## AlN(10-10), with one NH2 on each top Al and one H on each top N, after adsorbing 6.5 HF per nm², 0.93 nm² cell
r²SCAN+rVV10 results
remark: from a provisional projection
ICOHP_avg,before of retained Al–N back bonds for surface Al that ends up bonded to 1 added F: -5.41 eV
final-state average ICOHP of the unbroken back bonds to N of surface Al atoms having 1 added F neighbours: -5.55 eV